Q: What does rev-vdW-DF2 give for Mo incorporated on the Bi sublattice (site 1 of 3) in nevskite (bismuth monoselenide) (1 out of 18)?
A: The unit-cell parameter a is 4.212 Å, the c-axis lattice parameter is 22.83 Å, the mean dopant–neighbour distance over the 3 closest atoms is 2.840 Å and the relative change in volume per atom is -2.190 %.

Task: estimate the GGA-PBEsol result for a (10-10) surface slab of zirconium monosulfide (with a thickness of about 12 Å).
Answer: unit-cell parameter a 3.359 Å, length of lattice vector b 7.002 Å, average nearest-neighbour interatomic distance 2.559 Å and thickness between the outermost atoms 10.73 Å